Ge6 Y5 (Cmcm, orthorhombic) by r2SCAN+rVV10 => computed band gap 0.00 eV